Simulation summary

Calculations on cubic double perovskite Ba$_{2}$LuBiO$_{6}$ with r²SCAN+D3(BJ) yield a mean electronic relative permittivity of 4.554, a long-wavelength refractive index (mean over directions) of 2.134 and a birefringence (extraordinary less ordinary index) of 0.000.
Calculations on TiMoSSe$_{3}$ [P3m1, trigonal] with SCAN yield a density of states within about 0.2 eV of the Fermi level of 0.269 states/eV per atom.
Calculations on VPdGa [P-62m] with r2SCAN meta-GGA yield a volume of 14.7 Å³ per atom.
With SevenNet-l3i5 (machine-learned potential), we obtain for gamma′-Ni$_{3}$Al (remark: without LO-TO splitting) a highest zone-center phonon of 319 cm⁻¹.